Simulation summary

Crystal; Symmetry; Functional; Result
Ba8RhAs3Br4; R-3m; r2SCAN+rVV10; "electron occupation of the 5p subshell per barium atom 6.0; centroid of the occupied Ba 5p PDOS (E_VBM = 0) -12.85 eV; electron occupation of the 4d subshell per rhodium atom 9.2; centroid of the occupied Rh 4d PDOS (E_VBM = 0) -0.44 eV; electron occupation of the 4s subshell per arsenic atom 1.8; centroid of the occupied As 4s PDOS (E_VBM = 0) -8.29 eV"
Zn2VO4; Imma, orthorhombic; r2SCAN+U; "electron occupation of the 3d subshell per zinc atom 9.9; centroid of the occupied Zn 3d PDOS (E_VBM = 0) -5.14 eV; electron occupation of the 3d subshell per vanadium atom 2.9; centroid of the occupied V 3d PDOS (E_VBM = 0) -3.32 eV; electron occupation of the 2p subshell per oxygen atom 5.2; centroid of the occupied O 2p PDOS (E_VBM = 0) -3.69 eV"